Simulation summary

Neutral N at an interstitial site in tetragonal Ti2Ir9Ni (P4/mmm, #123) (48-site supercell) was studied in HISS, where its D(E) averaged from about 0.4 eV below to about 0.4 eV above E_F equals 0.514 states/eV per atom.

A B substitutional on N (next to 3 Hf and 3 Zr) in rhombohedral Hf3Zr4TiN8 (R-3m, #166) (1 out of 16) was studied in OFR2, where its D(E) averaged from about 0.4 eV below to about 0.4 eV above E_F equals 0.339 states/eV per atom.

Neutral antisite Ti on the Hf sublattice (next to 6 N) in rhombohedral Hf3Ti2C2N3 (R-3m, #166) (40-site supercell) was studied in PBEsol, where its D(E) averaged from about 0.4 eV below to about 0.4 eV above E_F equals 0.305 states/eV per atom.

Neutral antisite As on the Ga sublattice in monoclinic GaAlAs2 (Cm, #8) (40-site supercell) was studied in optB86b-vdW, where its D(E) averaged from about 0.4 eV below to about 0.4 eV above E_F equals 0.372 states/eV per atom.

Within rMS-RPBEl, a neutral vacant Pt site (site 3 of 4) in orthorhombic Pt2GeSi (Pmc2_1, #26) (32-site supercell) is found to have a D(E) averaged from about 0.4 eV below to about 0.4 eV above E_F of 0.268 states/eV per atom.

A neutral vacant Fe site (next to 4 Al and 10 Fe) in trigonal Fe7Al2 (P-3m1, #164) (36-site supercell) was studied in HSE06, where its D(E) averaged from about 0.4 eV below to about 0.4 eV above E_F equals 0.342 states/eV per atom, its near-E_F spin polarization equals -25.54 %, its total magnetic moment per cell equals 70.88 μB and its maximum atom-resolved spin moment equals 3.043 μB.

Within HSE06, a neutral Li interstitial in SrCuTeO6 (P312) (27-atom cell) (remark: doubtful: the run may have ended in a false, metastable or unconverged electronic or spin state) is found to have a D(E) averaged from about 0.4 eV below to about 0.4 eV above E_F of 0.136 states/eV per atom, a near-E_F spin polarization of 99.99 % and a maximum atom-resolved spin moment of 0.825 μB.

A neutral La vacancy (site 4 of 5) in La14YAl (P4/mmm) (32-atom cell) was studied in HSE12s, where its D(E) averaged from about 0.4 eV below to about 0.4 eV above E_F equals 1.254 states/eV per atom.